DFT results

Task: estimate the r²SCAN result for LaBTeO₅ (Pbca).
Answer: electron band mass 2.20 m_e

Q: What does r²SCAN+rVV10 give for Bi₃Te₂Cl₁₀ (P1̄)?
A: The electron band mass is 27.00 m_e.

Q: What does r²SCAN+rVV10 give for C₁₄H₁₀BrNO₂ (P1̄)?
A: The electron band mass is 2.60 m_e.

Q: What does r²SCAN give for Li₃Zn₂SbO₆ (C2/m)?
A: The electron band mass is 0.44 m_e.

Task: estimate the r²SCAN+rVV10 result for RbTlHg₂Se₄ (I222).
Answer: electron band mass 0.32 m_e

Q: What does r²SCAN+rVV10 give for GeH3SCl3 (Cm)?
A: The electron band mass is 0.65 m_e.

Task: estimate the r²SCAN result for Ag2NiMn2S6 (C2/m).
Answer: electron band mass 1.50 m_e

Task: estimate the r²SCAN+U result for CsMnSn3O8 (P1).
Answer: electron band mass 0.39 m_e